DFT results

At the optB88-vdW level, Sb incorporated on the Pb sublattice (site 1 of 4) in Pb4S3Te (No. 6) (sublattice concentration 1/16) (remark: doubtful: it includes the strain energy of another functional's geometry) shows a substitution energy E_sub of 1.34 eV. At the MACE-MPA-0 (machine-learned potential) level, Ga incorporated on the Al sublattice in Heusler NbCo2Al (sublattice concentration 1/8) shows a substitution energy E_sub of 0.38 eV. At the LDA level, Ga incorporated on the Sb sublattice in Au3Sb2 (No. 72) (sublattice concentration 1/12) (remark: doubtful: it includes the strain energy of another functional's geometry) shows a substitution energy E_sub of -0.40 eV. At the GGA-PBEsol level, Ge incorporated on the As sublattice (8-fold site) in Sr2Ag4SbAs3 (No. 21) (sublattice concentration 1/9) shows a substitution energy E_sub of 0.17 eV. At the GGA-PBEsol level, Cd substituting for Ag in MgAg2SnSe4 (I-42m) (1 in 10) shows a substitution energy E_sub of -0.41 eV. At the r2SCAN+rVV10 level, Ir incorporated on the Fe sublattice in L12 FePd3 (sublattice concentration 1/8) (remark: doubtful: it includes the strain energy of another functional's geometry) shows a substitution energy E_sub of 1.36 eV. At the r²SCAN level, Sb incorporated on the Se sublattice (next to 2 Hg and 2 Zn) in CdHg2Zn2Se5 (No. 22) (sublattice concentration 1/15) shows a substitution energy E_sub of 1.92 eV. According to r²SCAN, Fe substituting for Pt (5-fold site) in CaPt2GaSi (Cmme) (1 in 12) has a substitution energy E_sub of 2.65 eV.